DFT results

Calculations on NiAl in No. 221 ((110)[001] shear at a constant hydrostatic pressure of 4 GPa, other stress components relaxed, stress and strain relative to the hydrostatic state) with r²SCAN yield a length of the most stretched Ni–Al bond at 17.5% shear strain of 2.722 angstrom.
Calculations on Ni3Al in Pm-3m (L12 structure, in shear on (111) along [11-2], other stresses relaxed) with PBEsol yield a length of the most stretched Ni–Al bond at 0% shear strain of 2.490 angstrom, a length of the most stretched Ni–Al bond at 1.4% shear strain of 2.504 angstrom, a length of the most stretched Ni–Al bond at 3.5% shear strain of 2.526 angstrom, a length of the most stretched Ni–Al bond at 7% shear strain of 2.563 angstrom and a length of the most stretched Ni–Al bond at 10.5% shear strain of 2.601 angstrom.